{"formula": "Cu1 Ga1 Ta4", "sg": "#97", "case": "Cu-site Mn (Mn_Cu), substitution level 1/4", "xc": "HSE06 hybrid DFT", "DOS within ~0.4 eV of EF [states/eV per atom]": 0.542}
{"formula": "CoNi2", "sg": "P-3m1", "case": "(0001) surface, 18.0 Å film", "xc": "rVV10", "total magnetic moment per atom [μB/atom]": 0.99}
{"formula": "Zn3Se2Te", "sg": "C222", "xc": "mTASK", "computed max. energy gap near EF [eV]": 2.633, "computed energy gap between occupied and unoccupied states [eV]": 2.633}
{"formula": "Co4 Ge4 Sc1 Sn2(0 0 1) surface", "sg": "#121", "case": "12.4 Å thick film", "xc": "MS0", "DOS within ~0.2 eV of EF [states/eV per atom]": 0.538}
{"formula": "Bi1 In3 Te4(1 0 0) surface", "sg": "#139", "case": "6.2 Å thick film", "xc": "HSE06 hybrid DFT", "computed band gap [eV]": 0.00}
{"formula": "wurtzite zinc monosulfide", "case": "Zn-site Zr (Zr_Zn), substitution level 1/18", "xc": "SevenNet-l3i5 (machine-learned potential)", "ΔE_sub [eV]": -0.35}
{"formula": "ordered Cd0.5Hg0.5S0.5Se0.5(1 0 0) surface", "sg": "#31", "case": "10.6 Å thick film", "xc": "TPSS", "EA [eV]": 4.49}
{"formula": "ordered Cs0.5K0.5AcCl4", "sg": "#74", "xc": "r2SCAN meta-GGA", "remark": "doubtful", "hole effective mass (harmonic mean over directions) [m0]": 5.512}
{"formula": "ordered Cd0.2Hg0.8Se0.6Te0.4(1 0 0) surface", "sg": "#44", "case": "8.9 Å thick film", "xc": "r2SCAN meta-GGA", "surface formation energy [J/m²]": 0.18}
{"formula": "Pd3 Pt3 W2", "sg": "#21", "xc": "GGA-PBEsol", "DOS within ~0.4 eV of EF [states/eV per atom]": 0.610, "enthalpy of mixing ΔH_mix from the I4/mmm end members WPd3 and WPt3 [meV atom⁻¹]": -20.45}
{"formula": "epsilon-FeSi-type nickel monosilicide", "case": "Ni-site vanadium, substitution level 1/16", "xc": "r2SCAN+rVV10", "DOS within ~0.4 eV of EF [states/eV per atom]": 0.283}
{"formula": "Al2 Co2 Ti1", "sg": "#160", "case": "Co-site Ga (Ga_Co) (next to 6 Al and 6 Co), substitution level 1/14", "xc": "GGA-PBEsol", "a [Å]": 2.741, "length of lattice vector c [Å]": 30.38, "average nearest-neighbor distance at the 12-coordinate dopant site [Å]": 2.659, "lattice volume change on a per-atom basis [%]": 1.276}
{"formula": "Ag2HgSiSeTe3", "sg": "Cm", "case": "(010) surface, 4.4 Å film", "xc": "GGA-PBEsol", "surface formation energy [J/m²]": 0.28}
{"formula": "Co1 Ni4 Pd3", "sg": "#139", "xc": "SevenNet-l3i5 (machine-learned potential)", "remark": "without LO-TO splitting", "highest-frequency Γ mode without LO–TO splitting [cm-1]": 230}
{"formula": "Rh1 Ti2", "sg": "#139", "case": "Ti-site vanadium, substitution level 1/18", "xc": "HSE06 hybrid DFT", "ΔE_sub [eV]": 0.53}
{"formula": "Br4 Hg1 Pb2(0 0 1) surface", "sg": "#12", "case": "7.2 Å thick film", "xc": "r2SCAN meta-GGA", "average nearest-neighbour interatomic distance [Å]": 3.015, "film thickness t from the outermost nuclear positions [Å]": 5.366, "shortest nearest-neighbor distance [Å]": 2.954}
{"formula": "Al1 H5 K2", "sg": "#123", "case": "Al-site Pb (Pb_Al), substitution level 1/4", "xc": "r2SCAN meta-GGA", "remark": "doubtful: the moment doesn't fit the electron count, so bands are partly filled on this k-mesh", "M_tot per cell [μ_B]": 0.852, "largest local magnetic moment (spin contribution) [μ_B]": 0.097}
{"formula": "Cr3 V5", "case": "(110)-cut slab, film thickness ~8 Å", "xc": "GGA-PBEsol", "DOS within ~0.2 eV of EF [states/eV per atom]": 1.111}
{"formula": "chalcopyrite AgAlSe2", "sg": "I-42d", "case": "S substituting for Se, 1 in 16", "xc": "r2SCAN+D4", "ΔE_sub [eV]": -0.45}
{"formula": "Ta3AsP2", "sg": "P-6m2", "case": "Bi substituting for P, 1 in 8", "xc": "GGA-PBEsol", "DOS within ~0.4 eV of EF [states/eV per atom]": 0.213}
{"formula": "Al4 La2 Pt3 Sn1", "sg": "#115", "case": "Sn-site Ge (Ge_Sn), substitution level 1/4", "xc": "r2SCAN meta-GGA", "DOS within ~0.4 eV of EF [states/eV per atom]": 0.550}
{"formula": "Bi2 Rb2 Sc2 Se1", "sg": "#139", "case": "neutral antisite Sc on the Bi sublattice (Sc_Bi), supercell size: 35 atoms", "xc": "r2SCAN meta-GGA", "mean outward displacement of first-shell atoms from the defect site [Å]": 0.535, "maximum host-atom displacement [Å]": 1.202}
{"formula": "Ga1 Pt2 Zr2(1 0 0) surface", "sg": "#15", "case": "17.7 Å thick film", "xc": "HSEsol", "remark": "doubtful: it includes the strain energy of another functional's geometry", "surface formation energy [J/m²]": 2.19}
{"formula": "MgSn4ZnO6", "sg": "Cm", "xc": "DFT-LDA", "conduction-band effective mass [m0]": 0.51}